Task: estimate the r²SCAN result for the (001) surface plane of Zn3Ti2O7 (Cmc21).
Answer: surface energy 1.25 J/m²

Q: What does r²SCAN give for the (103) surface plane of HgZnGe2As4 (I-4)?
A: The surface energy is 0.63 J/m².

Q: What does r²SCAN give for the (110) surface of Hf7MoO16 (P1)?
A: The surface energy is 1.43 J/m².

Q: What does r²SCAN give for the (021) surface plane of Ni9GaB8 (Cmcm) (ISPIN = 1)?
A: The surface energy is 2.04 J/m².

Q: What does r²SCAN give for the (11-1) surface plane of Sr2Pd2In (C2/c)?
A: The surface energy is 0.77 J/m².

Q: What does r²SCAN give for the (001) surface of Ca3Ga2Ge3 (Pnma)?
A: The surface energy is 0.83 J/m².

Task: estimate the r²SCAN result for the (110) surface plane of NaHf2N3 (Cmcm).
Answer: surface energy 1.34 J/m²

Task: estimate the r²SCAN+U result for the (11-20) surface plane of CrP3O9 (chromium metaphosphate) (P-6c2).
Answer: surface energy 1.14 J/m²

Q: What does r²SCAN give for the (010) surface plane of Ho5AsS4 (Immm)?
A: The surface energy is 0.74 J/m².

Q: What does r²SCAN give for the (221) surface plane of beta-Mn-type Pd3Ag2S?
A: The surface energy is 0.96 J/m².

Task: estimate the r²SCAN result for the (021) surface plane of Ti12Sn3GeO32 (C2).
Answer: surface energy 1.27 J/m²

Q: What does r²SCAN give for the (010) surface plane of Ca3Ni3Ga8 (Immm) (ISPIN = 1)?
A: The surface energy is 1.11 J/m².

Task: estimate the r²SCAN+rVV10 result for the (10-11) surface plane of SnAs3 (R-3m).
Answer: surface energy 0.57 J/m²

Task: estimate the r²SCAN result for the (211) surface plane of Nb6GeSb (Pm-3).
Answer: surface energy 1.98 J/m²

Q: What does r²SCAN give for the (100) surface plane of HfZr4TiSi4 (P4/m)?
A: The surface energy is 2.19 J/m².

Task: estimate the r²SCAN result for the (023) surface plane of Fe3Al2Si4 (Cmcm) (ISPIN = 1).
Answer: surface energy 2.10 J/m²